transition-state theory on r2SCAN+rVV10 gives the reaction O-H* + Hf(NEtMe)4 → O-Hf(NEtMe)3* + HNEtMe (Hf(NEtMe)4 = tetrakis(ethylmethylamido)hafnium) at a full inhibitor layer of butanethiol (bound by BuSH + OH* → C4H9S* + H2O; 3.3 per nm²) on a-HfO2 with a surface OH coverage of 6.7 per nm² (10 Pa gas pressure, 1.19 nm² cell) (remark: not checked against measurements; a surface atom is drawn up, over an unknown barrier; from a constrained structure, not a true saddle; one patch of a glass that a learned potential made; the separated products may be too high; with estimated vibrations) a log10 of the net rate per site in s⁻¹ at 150 °C, for this reaction in the absence of competing ones of -14.8, a log10 of the net rate per site in s⁻¹ at 250 °C, for this reaction in the absence of competing ones of -13.4 and a log10 of the net rate per site in s⁻¹ at 350 °C, for this reaction in the absence of competing ones of -12.4.
ωB97M-V//ωB97X-D3(BJ) predicts that the gas-phase dissociative electron attachment e⁻ + FeCl(CO)4 → Fe(CO)4⁻ + Cl (remark: not checked against measurements) has a thermochemical reaction threshold ΔE(0 K) of 1.32 eV.
LAK + Boltzmann transport with a constant relaxation time gives CaAg in #63 (r2SCAN cell and atomic positions, with b > c > a) (remark: the same calculation in r2SCAN missed its lab check on Hall coefficients for a constant mean free path; a component's sign depends on the scattering that is assumed) an ordinary low-field Hall coefficient R_H for B ∥ a at 295 K (negative for electrons) of -0.850 ×10⁻¹⁰ m³/C, an ordinary Hall effect (OHE) coefficient in a weak b-axis magnetic field at 295 K (negative for electrons) of -0.666 ×10⁻¹⁰ m³/C, a R_H (ordinary, B → 0, B ∥ c, T = 295 K, negative if electron-like) of -0.905 ×10⁻¹⁰ m³/C and a directionally averaged low-field Hall coefficient R_0 at T = 295 K of -0.807 ×10⁻¹⁰ m³/C.
ωB97X-D3(BJ) gives the CH3CH2OH···cyclo[OSiH2OSiH2OSiH2OSiH2] reactant complex leading to CH3CH2OSiH2OSiH2OSiH2OSiH2OH in the gas phase (singlet; second reactant: a molecular model of a siloxane ring of four Si; surface modeled: silica) a S_rel (298 K, 1 bar, separated reactants as zero) of -161.8 J/(mol K) and a Hirshfeld group charge Q of the atoms originating from the first reactant of 0.14 e.
r2SCAN meta-GGA gives gallium-doped SiGe (F-43m) with a dopant concentration of 3.7×10²⁰ atoms/cm³ (1.56% of the silicon replaced) (neutral dopants arranged periodically in an ordered alloy, fixed undoped r2SCAN cell, without spin-orbit interaction) (remark: the same calculation in HSE06 missed its lab check) a theoretical doping-induced band gap change between the host-like band edges of -0.041 eV.
r2SCAN meta-GGA predicts that the Se_Si-N_Si complex in Si (charge +1, C3v symmetry, local vibrational mode: the only one, 2-fold degenerate) has a fraction of the mode's kinetic energy localized on the defect's N atom of 0.79, a fraction of the mode's kinetic energy on a Si atom 1.83 Å from the defect's N atom (larger fraction of 2 such atoms) of 0.07, a lower of the kinetic energy distribution (KED) fractions for the 2 silicon atoms 1.83 Å from the defect's nitrogen of 0.07 and a mode KE fraction on one Si (1.84 Å from defect N) of 0.07.
DFT (PBEsol) gives interstitial B atom at the (211) twin interface of WSi2 (C11b) (solute coverage of one atom per 0.85 nm²) (remark: not checked against measurements) a Rice-Wang ΔW_sep per solute, no solute migration to a better surface site after cleavage (< 0 embrittling) of -0.41 eV.
harmonic transition-state theory on rev-vdW-DF2 predicts that the MoSi2(10-11) surface reaction MoO2Cl* → MoO2* + Cl* (hexagonal crystal structure, Si-terminated slab) (remark: this method missed its lab check on barriers) has a log10 k_fwd (s⁻¹) at 200 °C of 5.8, a log10 k_fwd (s⁻¹) at 300 °C of 6.9, a log10 k_fwd (s⁻¹) at 400 °C of 7.7 and a log10 of the reverse rate coefficient in s⁻¹ per surface site at 300 °C, for unit coverages of the reacting species of 6.7.
r2SCAN meta-GGA gives diffusion of the Ir vacancy along the Σ5 (310)[001] symmetric tilt grain boundary in CsCl-type IrAl (remark: not checked against measurements) a [001] migration barrier of 2.84 eV, a [1-30] migration barrier of 3.71 eV, a lowest-direction migration energy relative to bulk of -1.93 eV and a migration barrier in the easiest direction minus the bulk's, plus the segregation energy of -1.32 eV.
r2SCAN meta-GGA predicts that interstitial C at the coincidence interface of B20 CoSi(001) with bcc Ta(110) (one solute atom per 1.15 nm², matched at 6:15 surface cells, rotated by 1°, Ta strained by 2.7% and -3.2%) (remark: this method missed its lab check; an idealized interface, with no sites tried inside the Ta; the host has moments that may be an artifact; the interface was relaxed in a higher electronic state; the conductor would break within itself first) has a Rice-Wang strengthening energy per solute atom (positive = strengthening, negative = embrittling), solute remaining on the CoSi surface of 2.40 eV and a change in work of separation per unit area, solute on the CoSi fracture surface of 0.33 J/m^2.
transition-state theory on rev-vdW-DF2//r2SCAN+rVV10 gives the reaction Ru(dmbd)(CO)3 → Ru(dmbd)(CO)2* + CO (Ru(dmbd)(CO)3 = tricarbonyl(2,3-dimethylbutadiene)ruthenium) on amorphous TiO2 with 4.1 OH per nm² (1.46 nm² cell, gas at 10 Pa) (remark: not checked against measurements; one patch of a glass that a learned potential made; with estimated vibrations) an E_a for desorption of the gaseous product (Arrhenius, 250 °C) of 0.21 eV and a decadic logarithm of the rate constant for release of the gaseous product from the surface in s⁻¹ at 250 °C of 11.4.
r2SCAN+rVV10 predicts that the reaction [C6H5N]H* + Mo(NMe2)4 → [C6H5N]Mo(NMe2)3* + HNMe2 (Mo(NMe2)4 = tetrakis(dimethylamido)molybdenum) at a full inhibitor layer of aniline (bound by aniline → C6H6N* + ½ H2; 2.6 per nm²), less one molecule per cell, on clean Mo(110) (in-plane cell area 1.54 nm²) (remark: not checked against measurements; an unconfirmed saddle; its electronic state is in doubt) has an activation barrier from the adsorbed state of 0.26 eV.